Computed values

H_i in amorphous InGaZnO$_4$ generated with a cooling rate of 3 K/ps, q = -1, H–Ga = 1.58 Å, H–Zn = 2.04 Å, nearest O at 2.35 Å from H / r2SCAN (remark: a learned potential made the glass; this method's wavenumbers just missed their lab check) / highest harmonic wavenumber of H: 1760 cm-1 / Bader charge of H: -0.42 e
amorphous HfO$_2$ surface with an OH density of 6.7 nm⁻², reaction O-H* + Hf(MeCp)2Me(OMe) → O-Hf(MeCp)2(OMe)* + CH4 (Hf(MeCp)2Me(OMe) = methoxo(methyl)bis(methylcyclopentadienyl)hafnium) at a full inhibitor layer of bis(dimethylamino)dimethylsilane (bound by SiMe2(NMe2)2 + H* → SiC4H12N* + C2H7N; 1.7 per nm²), in-plane cell area 1.19 nm² / ωB97M-V//r2SCAN+rVV10 (remark: not checked against measurements; a surface atom is drawn up, over an unknown barrier; one patch of a glass that a learned potential made; the separated products may be too high) / reaction energy (from the separated reactants to the separated products): -0.77 eV
SnO$_2$ (space group P42/mnm) with 2.08% of the Sn atoms replaced by Hf (5.7×10²⁰ cm⁻³), periodic array of neutral dopants, at the undoped r2SCAN lattice, site symmetry mmm / r2SCAN (remark: not checked against measurements) / mean nearest-neighbor distance of Hf: 2.071 Å / shortest nearest-neighbor distance of Hf: 2.068 Å / longest nearest-neighbor distance of Hf: 2.072 Å / displacement of Hf from the lattice site: 0.00 Å / mean nearest-neighbor distance of the replaced atom in the undoped host: 2.064 Å
gaseous SF3, name: sulfur trifluoride / r2SCAN-D4//ωB97X-D3(BJ) / adiabatic ionization energy: 8.51 eV
aqueous Si–N cleavage in a silicon nitride cluster model (ring Si(NH$_2$)$_2$NH(SiH$_2$NH), site Si(NH$_2$)$_2$-NH, etching species HF$_2$⁻), microsolvated by 3 extra waters, 1 mol/L etchant, associative route / r2SCAN-D4/SMD//B3LYP-D4 (remark: this method missed its lab check; in ωB97M-V/SMD it lies below a neighboring minimum, so is no barrier from that side) / Gibbs energy of the second transition state relative to the separated reactants (Si-N breaks, 25 °C): -50.2 kJ/mol
(0001)-oriented alpha-quartz SiO$_2$ substrate with 9.7 geminal surface hydroxyls per nm², ordered monolayer of the aminosilane C12H29NSi (O-H* + R-SiMe2(NMe2) → O-SiMe2R* + HNMe2, R = octyl), 2-molecule cell, 3.25 molecules/nm² / rev-vdW-DF2 (remark: this kind of calculation missed its lab check; such tilts were far too large) / mean tilt of the tails from the surface normal: 49.5 degrees
monoclinic (P21/c) ZrO2 with Y on 6.25% of the cation sites and compensating vacancies on 1.56% of the O sites, clamped to the polar phase's (001) plane at -1% biaxial strain, in its own lowest orientation, one quasi-random Zr30Y2O63 cell / r2SCAN+rVV10 / density: 5.848 g/cm³ / effective polar phonon frequency: 357 cm-1
the gas-phase silylation Ti(N(CH3)2)4 + Si2H6 → Ti(N(CH3)2)3(SiH3) + SiH3N(CH3)2 / ωB97X-D3(BJ) / Ti-N distance (reacting bond in the first reactant): 1.90 Å / Ti-N Mayer bond order (reacting bond in the first reactant): 0.96 / Hirshfeld charge on the Ti in the first reactant: 0.51 e / Si-Si distance (reacting bond in the second reactant): 2.33 Å / Si-Si Mayer bond order (reacting bond in the second reactant): 0.95 / Hirshfeld charge on the Si at the reaction site in the second reactant: 0.2 e